Simulation summary

CuFe2(P2O7)2 [P21/c] | r2SCAN+U | opposite-spin valence band edge below the VBM: 0.36 eV | spin splitting between the conduction band edges: 0.49 eV
HfZrRhZn [No. 99] | r²SCAN | R at λ = 450 nm: 48 % | R at λ = 550 nm: 54 % | R at λ = 633 nm: 55 % | R at λ = 650 nm: 54 %
Sc$_2$Cu$_2$Ga [No. 127] | r²SCAN | unscreened intraband plasma energy: 4.54 eV | minimum unscreened plasma energy over polarizations: 3.68 eV | lowest plasmon energy: 6.65 eV | −ε$_1$/ε$_2$ at 633 nm: 0.13 | solar absorptivity of the opaque material: 40 % | luminous transmittance T$_{lum}$ for a 10 nm thin film: 28 %
ZnFeVO$_4$ [No. 12] | r2SCAN+U | local magnetic moment on Fe: 3.97 Bohr magnetons
Cu$_3$SnSe$_3$S [No. 8] | r²SCAN | copper 3d occupation number per atom: 9.7 | occupied Cu 3d band centre relative to E$_F$: -2.15 eV | tin 5s occupation number per atom: 1.3 | occupied Sn 5s band centre relative to E$_F$: -8.24 eV | tin 5p occupation number per atom: 2.0 | selenium 4p occupation number per atom: 4.7
CsAt$_2$ [No. 139] | r2SCAN+rVV10 | energy above hull (E$_{hull}$): 33 meV/atom | D$_{calc}$: 5.54 g/cm³ | E$_{form}$ (SOC): -0.979 eV/atom
Sr2ScZrO6 [C2/m] | r²SCAN | magnitude of the Sc quadrupole coupling constant: 3.99 MHz | maximum scandium nuclear quadrupole resonance (NQR) frequency: 0.854 MHz | principal EFG component V$_{zz}$ at the Zr site: -1.98 ×10²¹ V/m² | EFG asymmetry (Zr): 0.21 | magnitude of the Zr quadrupole coupling constant: 8.41 MHz | maximum zirconium nuclear quadrupole resonance (NQR) frequency: 2.50 MHz
BaGa$_2$Te$_2$Se$_2$ [No. 66] | r2SCAN+rVV10 | m$_e$*[001]: 0.25 m0 | effective electron mass in the a direction: 0.35 m0 | electron effective mass along b: 0.49 m0
Rb2NaVOF5 [I4mm] | r2SCAN+U | local magnetic moment on V: 0.75 Bohr magnetons | local magnetic moment on O: -0.11 Bohr magnetons
C$_9$H$_8$N$_2$O$_2$S [No. 4] | r2SCAN+rVV10 | first-neighbor distance r(H–N): 1.01 angstrom | first-neighbor distance r(C–H): 1.08 angstrom | first-neighbor distance r(C–N): 1.28 angstrom | first-neighbor distance r(C–O): 1.36 angstrom | first-neighbor distance r(C–S): 1.65 angstrom
Mg$_2$Ni$_5$AlB$_2$ [No. 127] | r²SCAN | cell volume per atom: 11 Å³/atom
CoTeSe [No. 198] | r²SCAN | heat of formation: -0.2 eV/atom
BiInCl$_4$ [No. 15] | HSE | calculated smallest direct band-gap energy E$_g$,dir: 3.19 eV | calculated band gap including spin-orbit coupling: 2.32 eV | calculated SOC-corrected minimum direct gap: 2.50 eV
YCrTaO$_6$ [No. 163] | r2SCAN+U | opposite-spin valence band edge below the VBM: 0.84 eV | spin splitting between the conduction band edges: 1.77 eV
ZnCr$_2$O(PO$_4$)$_2$ [No. 62] | r2SCAN+U | ⟨q$_{Bader}$⟩(Zn): 1.47 e | ⟨q$_{Bader}$⟩(Cr): 1.94 e | ⟨q$_{Bader}$⟩(P): 3.88 e | ⟨q$_{Bader}$⟩(O): -1.46 e
Ta5Nb [Cmmm] | r²SCAN | ⟨q$_{Bader}$⟩(Ta): -0.04 e | ⟨q$_{Bader}$⟩(Nb): 0.18 e
Ba$_2$RhIr$_3$Sn$_4$ [No. 115], Mössbauer hyperfine parameters of 193Ir | r²SCAN | average Mössbauer isomer shift (IS) referenced to iridium metal: 0.04 mm/s
Ca2PbMgTe4 [P2/m] | r2SCAN+rVV10 | heat of formation: -1.3 eV/atom
La$_{12}$ZrIn$_3$ [No. 123] | r²SCAN | ω$_p$: 2.37 eV | RMS Fermi velocity: 2.39 ×10⁵ m/s | bulk resistivity × electron mean free path: 23.0 ×10⁻¹⁶ Ω m² | lowest Drude plasma frequency: 1.91 eV | highest plasma frequency ω$_p$ in any direction: 2.57 eV | ρ × λ (best axis): 20.2 ×10⁻¹⁶ Ω m²
Rb$_2$SeCl$_4$ [No. 139] | r2SCAN+rVV10 | rubidium 4p occupation number per atom: 6.0 | barycentre of the filled part of the Rb 4p band referenced to the valence band edge E$_v$: -9.63 eV | selenium 4p occupation number per atom: 3.7 | chlorine 3p occupation number per atom: 5.5 | barycentre of the filled part of the Cl 3p band referenced to the valence band edge E$_v$: -2.42 eV
Hf$_6$MnIr$_5$ [No. 71], Mössbauer hyperfine parameters of 193Ir | r²SCAN | average Mössbauer isomer shift (IS) referenced to iridium metal: 1.47 mm/s
InSnSb [No. 8] | r2SCAN+rVV10 | indium 5s occupation number per atom: 1.3 | occupied In 5s band centre relative to E$_F$: -5.00 eV | indium 5p occupation number per atom: 1.8 | tin 5s occupation number per atom: 1.5 | occupied Sn 5s band centre relative to E$_F$: -6.86 eV | tin 5p occupation number per atom: 2.4
Li$_3$Np$_2$TiS$_6$ [No. 12] | r²SCAN | m*$_h$,a: 1.6 m0 | effective hole mass parallel to b: 3.2 m0
Bi$_2$GeO$_5$ [No. 15] | r²SCAN | electron effective mass along b: 0.62 m0 | effective electron mass at 4° to the ab-plane normal: 0.87 m0 | effective electron mass at 4° to the a direction: 0.98 m0